Simulation summary

Ta substituting for one Ni atom 3.4 Å beneath the (100) surface of ferromagnetic Ni; rev-vdW-DF2; perpendicular height of tantalum measured from the outermost atoms of the clean surface -3.40 Å; distance of Ta from the ideal lattice position 0.05 Å; Ta–Ni NN distance 2.49 Å; Bader charge of the tantalum atom 1.22 e; net change in the slab magnetic moment -4.5 μB; greatest distance moved by a host atom 0.12 Å
As at the Ga site near the cation-terminated In0.5Ga0.5As(001) interface with Al2O3 on top, 0.6 Å into the In0.5Ga0.5As from interface 1, its upper cation-terminated (001) face against Al2O3; HSE06 (remark: one site in one model; a metastable level; this method missed its lab check); energy of the +2/+1 transition level relative to the valence-band edge of In0.5Ga0.5As 0.51 eV; energy of the +1/0 transition level relative to the valence-band edge of In0.5Ga0.5As 0.27 eV
rearranged form of amorphous InGaZnO4 with OH, then modified (OH replaced by Br: 5.2 per nm²), recoil ejection of GaBr from the surface, kick along the outward normal to the group GaBr as a whole with ligands that it shared with its neighbours, which has 4 Ga-O and 1 Br-In bonds to the surface and whose Ga lies 2.33 Å below the highest atom, 1.16 nm² cell at 0 K, one trajectory after a recoil of 16.91 eV, the departing fragment being the kicked atoms with any ligands that hung on them, less any that have broken away; r2SCAN molecular dynamics (remark: a learned potential made the glass); magnetization inside the outgoing fragment's atomic spheres at 11.8 fs 0.00 μB; magnetization inside the outgoing fragment's atomic spheres at 23.8 fs 0.00 μB; magnetization inside the outgoing fragment's atomic spheres at 37.3 fs 0.00 μB; magnetization inside the outgoing fragment's atomic spheres at 50.8 fs 0.00 μB; magnetization inside the outgoing fragment's atomic spheres at 65.8 fs 0.00 μB; magnetization inside the outgoing fragment's atomic spheres at 80.8 fs 0.00 μB
Si-on-C substitution near the interface of a nitrided SiO2 layer on 4H-SiC(11-20), 6.8 Å past interface 2 into 4H-SiC, position bonded to 4 silicon atoms; HSE06 (remark: one site in one model; this method missed its lab check); A_iso(29Si) of the atom with the highest spin population, q = +2 0.2 MHz
amorphous In-Ga-Zn oxide (In:Ga:Zn = 3:2:1), O atom (neighbours Ga at 1.85 Å (which has 4 O), In at 2.15 Å (5 O), In at 2.28 Å (6 O)), defect-free, quenched sample 6, 1 eV broadening, energy scale calibrated to ZnO's measured peak; r2SCAN with a full core hole (remark: such values missed their lab check; a learned potential made the glass); rising-edge energy at 0.25 Mb in the O K-edge absorption spectrum 531.63 eV; O K-edge absorption centroid position in the 528–548 eV window 538.23 eV; energy position of peak 1 of 2 in the O K-edge X-ray absorption near-edge structure 533.3 eV; position of the 2nd of 2 oxygen K-edge absorption peaks 536.5 eV
rocksalt-structured AlN with 25% of its cation sites taken by Mg and 12.5% by V, unstressed, disorder represented by a single Al30Mg12V6N48 quasirandom cell; r2SCAN+rVV10; average volume per cation 17.49 Å^3
amorphous Si52N56H16 (a model of Si-rich SiN:H at 13 at.% H concentration), reaction Si-N + HCl → Si-Cl + H-N of one molecule with one Si-N bond, attack on Si bonded to 4 N, cleaving one typical 1.71 Å bond to N that links 3 Si, at 105° and 117° to that bond; rev-vdW-DF2 on r2SCAN+rVV10 geometries (remark: the same calculation in r2SCAN+rVV10 missed its lab check on reaction energies; the glass is a bond-switching model; the attacked bond doesn't fully break); energy change on reaction, starting from the free gas and the gas-free glass (negative when favoured) 0.95 eV
α-Al2O3 in R-3c, interstitial Co, charge 0, spin 1/2, about C1 symmetry, nucleus: Al with 5 O at 1.81 to 2.22 Å and 1 Co at 2.07 Å, 2.07 Å from the atom with the most spin; DD-PBE0 on HSE06 geometries (remark: this charge is never the stable one; the isotropic part lacks core polarization); ²⁷Al isotropic hyperfine coupling constant -468 MHz; ²⁷Al dipolar hyperfine coupling b (A_∥ = a_iso + 2b) -12.2 MHz
individual Pt atom on the (211) surface of Mo; transition-state theory on r2SCAN+rVV10 (remark: this method missed its lab check on barriers; the slab's magnetism may be an artefact); single-path hopping rate in the second most favourable direction at 25 °C 3.1e-09 s⁻¹; single-path hopping rate in the second most favourable direction at 100 °C 4.2e-05 s⁻¹; single-path hopping rate in the second most favourable direction at 250 °C 2.2 s⁻¹; single-path hopping rate in the second most favourable direction at 400 °C 910 s⁻¹
surface obtained by adsorbing 7.8 HCl per nm² on the bare (101) face of anatase TiO2, removal of one surface atom as TiCl4(g), in-plane supercell area: 1.16 nm2; HSE06//r2SCAN+rVV10 (remark: not checked against measurements; a rebuilt layer, which a real surface needn't reach; an upper bound); lowest removal energy found among the sites, with any ligands supplied by the surface 1.46 eV
hydroxylated monoclinic HfO2 (-111) facet with 2.3 terminal OH and 2.3 μ-OH groups per nm², N atom (in C12H29N3Ta; bonded to 2 C and Ta) of the adsorbed product of the step O-H* + Ta(NtBu)(NEt2)3 → O-Ta(NtBu)(NEt2)2* + HNEt2, adsorbed at a surface density of 0.76 × 10¹⁴ per cm²; r2SCAN ΔSCF on r2SCAN+rVV10 geometries (remark: its lab check passed, but had no case like this; the product may have lower forms); N 1s core ionization energy (relative to the vacuum level of the surface with no adsorbate, calibrated using one experimental peak) 402.99 eV
amorphous Ga2O3, O atom (bonded to 3 Ga; 3.58 Å from the defect) at interstitial H (charge -1; as H on metal; nearest metals Ga at 1.6 Å, Ga at 2.0 Å, Ga at 3.1 Å, Ga at 3.6 Å and Ga at 3.6 Å); LAK on r2SCAN geometries (remark: such values missed their lab check; a learned potential made the glass; usually not the lowest form at this charge); oxygen-17 quadrupolar coupling C_Q 4.52 MHz
bilayer of WSSe (Se-W-S from the bottom) on WSSe (S-W-Se from the bottom) midway between AbA BcB and AbA CaC stacking, +4% equibiaxial strain, bottom-up stacking notation, uppercase anions; r2SCAN+rVV10 (remark: not checked against measurements); energy relative to AbA BcB stacking 15.27 meV per unit cell; d_int (distance between the layers' facing atomic planes) 3.381 Å
As_Si at a Si dangling bond with two Si and one O back-bonds near the Si(001)/HfO2 interface, 0.6 Å inside the Si from interface 2, where its bottom (001) surface meets HfO2; r2SCAN (remark: one site in one model; not checked against measurements); passivation reaction energy (negative if exothermic) exchanging atoms with grey As and Si (Fermi level at mid-gap of Si) -0.05 eV
an extra Ir atom in amorphous GeS2, charge -1, Fermi level at mid-gap, mean over cells' lowest sites; HSE06 on r2SCAN geometries (remark: not checked against measurements; a learned potential made the glass; the guest binds to a flaw of the glass in some cells); formation energy with μ_Ir set to the energy of an isolated Ir atom -6.83 eV
As at the Ga site near the GaAs(110) interface with HfO2 on top, GaAs side of interface 2, 4.9 Å in, lower GaAs (110) face against HfO2, 4 As first neighbours; TASK (remark: one site in one model; the same calculation in HSE06 missed its lab check); spacing of the (q/q−1) and (q+1/q) charge transition levels, U_eff = ε(q/q−1) − ε(q+1/q), at q = +1 0.41 eV; spacing of the (q/q−1) and (q+1/q) charge transition levels, U_eff = ε(q/q−1) − ε(q+1/q), at q = 0 0.85 eV; spacing of the (q/q−1) and (q+1/q) charge transition levels, U_eff = ε(q/q−1) − ε(q+1/q), at q = -1 -0.53 eV
Si(100)-(2×1), with one H on each dimer atom, band of the skeletal bend at N bonded to two C and Hf (mixed with the symmetric N-C stretch of CH2 bonded to C and N; rock of CH3 bonded to C; the highest in wavenumber of 3 such; one mode per cell) at the reacting site after the step Si-H* + Hf(NEt2)4 → Si-Hf(NEt2)3* + HNEt2, 1.2 nm² cell; PBEsol (remark: not checked against measurements; the product may have lower forms); out-of-plane IR intensity per cell 0.0 km/mol
an intermediate of the gas-phase oxidative addition Rh(MeCp) + PH3 → RhH(MeCp)(PH2), triplet, with both the old and the new bonds; PW6B95-D3(BJ)//ωB97X-D3(BJ) (remark: not checked against measurements); H(298 K) − ΣH(free reactants, 298 K) -115.4 kJ mol⁻¹
HBr adsorbed on hydroxylated α-quartz SiO2(10-10) (7.6 vicinal SiOH nm⁻²), molecular adsorbate, areal density 0.76 nm⁻²; r2SCAN+rVV10 (remark: this method missed its lab check); binding energy to the surface (negative if bound) -0.36 eV
amorphous In-Ga-Zn oxide (In:Ga:Zn = 2:1:3), Zn atom (bonded to 4 O; 3.90 Å from the defect) at an O vacancy holding one H (charge +1; as H on metal; the missing O was bonded to 2 In and 2 Zn; nearest metals Zn at 1.8 Å, In at 2.0 Å, In at 2.5 Å, Zn at 2.7 Å and In at 3.5 Å); HSE06 on r2SCAN geometries (remark: such values missed their lab check; a learned potential made the glass); C_Q(⁶⁷Zn) -20.0 MHz
gas-phase ion-pair formation e⁻ + PH2(hmds) → PH(hmds)⁺ + H⁻ + e⁻, hmds: bis(trimethylsilyl)amido; PBE0-D3(BJ)//ωB97X-D3(BJ) (remark: not checked against measurements); thermodynamic threshold energy at 0 K 8.94 eV
gaseous TaF(OH), name: fluoro(hydroxo)tantalum; binary-encounter-Bethe (BEB) theory on G0W0 levels//ωB97X-D3(BJ) (remark: not checked against measurements; a ground state's spin is unsure); maximum total ionisation cross section by electron impact 9.07 Å²; electron energy at which the ionization cross section peaks 76 eV
amorphous InGaZnO_x (In/Ga/Zn molar ratio 3/1/1), Zn atom (neighbours O at 1.94, 1.97, 2.05 and 2.49 Å; H at 1.73 Å; nearest metal Ga at 2.87 Å; 1.73 Å from the defect) at an O vacancy holding two H (charge 0; as two H on metals; the missing O was bonded to 2 In and 1 Ga; nearest metals In at 1.8 Å, Ga at 2.0 Å, In at 2.9 Å, Zn at 3.1 Å and In at 3.3 Å); r2SCAN ΔSCF (remark: not checked against measurements; a learned potential made the glass; includes a lasting rearrangement of the glass); core-electron binding energy shift ΔCEBE of Zn 2p from the Zn mean in the defect-free film 0.05 eV
gaseous SnCl4(NMe3), name: tetrachloro(trimethylamine)tin; binary-encounter-Bethe (BEB) theory on G0W0 levels//ωB97X-D3(BJ) (remark: not checked against measurements); electron energy at which the ionization cross section peaks 70 eV